First-principles data

At the vdW-DF-cx level, ZrTiGe2 in P4/mmm, #123 shows a calculated band gap of 0.00 eV.